DFT results

low-density a-InGaZnO$_{4}$ (ρ = 5.53 g/cm³), Zn atom (bonded to 4 O; 2.43 Å from the defect) at interstitial H (charge +1; as a hydroxyl; nearest metals Zn at 2.4 Å, Ga at 2.5 Å, Ga at 2.5 Å, In at 2.6 Å and In at 3.0 Å) | HSE06 on r2SCAN geometries (remark: such values missed their lab check; a learned potential made the glass) | nuclear quadrupole coupling constant C_Q of ⁶⁷Zn: -27.3 MHz